1. Ga5Al(BO3)6 [P-3]: r2SCAN mass per unit volume 4.77 g/cm³, energy relative to competing phases 1 meV/atom, E_coh 5.98 eV/atom